First-principles data

ZnSe, interstitial hydrogen, in the q = +1 charge state by r2SCAN meta-GGA (remark: rough, as an atom is too loosely held to be harmonic) => on-site spring constant k_min of hydrogen in the most compliant direction 0.4 eV/Å², intermediate principal value of the onsite force-constant tensor Φ_ii of the hydrogen atom 0.4 eV/Å², H self-force constant along the stiffest principal axis 19.4 eV/Å²